Computed values

Formula & Space group & Functional & Remark & E_f [eV/atom] & lab value \\
\hline
Sr2IrGa2 & C2/m & DFT-r2SCAN & - & -0.54 & - \\
Hf2TiTe6 & C2/m & r2SCAN+D3(BJ) & doubtful: it includes the strain energy of another functional's geometry & -0.91 & - \\
Sr2Co2CP2 & C2/m & MS-B86bl & doubtful: it includes the strain energy of another functional's geometry & -0.51 & - \\
Pb2Hg4SSe5 & P3m1 & WC & doubtful: it includes the strain energy of another functional's geometry & -0.20 & - \\
V2Ni3 & Cmcm & PET-OMat-S (machine-learned potential) & - & -0.18 & - \\
Ni12AlAs3 & P4/mmm & DFT (LDA) & doubtful: it includes the strain energy of another functional's geometry & -0.30 & - \\
rock-salt SnS & Fm-3m & DFT-r2SCAN & - & -0.40 & SnS (Pnma): formation enthalpy -100 kJ/mol (298 K) \\
Co5Al7 & Amm2 & DFT-HSE06 & doubtful & -0.16 & - \\